First-principles data

With DFT (r2SCAN), we obtain for trigonal GaInAsSb (P3m1) a shear modulus (Hill average) of 30.83 GPa, a Young's modulus (Hill average) of 78.01 GPa, an elastic constant C11 of 102.2 GPa, an elastic constant C12 of 37.65 GPa, an elastic constant C13 of 24.91 GPa and an elastic constant C33 of 119.1 GPa.
Calculations on a ruthenium-for-cobalt substitution in cubic InCuCoNb (F4̄3m) (site fraction 1/8) with DFT (r2SCAN) yield a lattice constant a of 6.187 Å, a mean distance from the doped site to its 8 nearest neighbours of 2.733 Å and a change in volume per atom of 1.055 %.
With DFT (LDA), we obtain for orthorhombic Cu₂Au₃ (Fmmm) a density of states within about 0.4 eV of the Fermi level of 0.296 states/eV per atom.
Calculations on a neutral gallium vacancy (site 2 of 2) in tetragonal Al₂Ga₂SrBa (P4mm) (24 atoms per supercell, pure elements as reference) with hybrid DFT (HSE06) (remark: doubtful: it includes the strain energy of another functional's geometry) yield a formation energy of 2.0 eV.